Computed values

Crystal; Symmetry; Case; Theory; Remark; Result
tantalum(IV) chloride; #12; -; r²SCAN+rVV10; -; isochoric specific heat at 298 K 0.353 J/(g K)
SrIn₂P₂; #194; -; r²SCAN+SOC; The undoped crystal's own electrons and holes change the coefficient by 10 μV/K or more up to 10¹⁸ per cm³ at 900 K, and the second set's often at heavier doping and lower temperature too. Those values hang on the gap, and on giving electrons and holes the same relaxation time. r2SCAN usually makes a gap too narrow. HSE06 gives these bands a gap of 1.03 eV; "undoped conductivity over relaxation time (a, 600 K) 0.00063 ×10¹⁸ per Ω m s; undoped conductivity over relaxation time (a, 900 K) 0.022 ×10¹⁸ per Ω m s; undoped conductivity over relaxation time (c, 600 K) 0.0015 ×10¹⁸ per Ω m s; undoped conductivity over relaxation time (c, 900 K) 0.045 ×10¹⁸ per Ω m s"
Cu2ZnSnS4; I-4; Sn 3d core level, reference: white tin, in space group 141; r2SCAN; -; "binding energy from the valence band top 486.39 eV; binding energy shift 1.49 eV; initial state part of the shift 0.81 eV; screening part of the shift 0.68 eV"
CuTeSeCl; #14; -; r²SCAN+rVV10; -; "highest phonon frequency 249 cm-1; highest longitudinal phonon frequency at gamma 247 cm-1; mean phonon frequency 136 cm-1; Debye temperature of the mean phonon frequency 260 K; widest phonon gap 13 cm-1; zero point energy 25.2 meV/atom"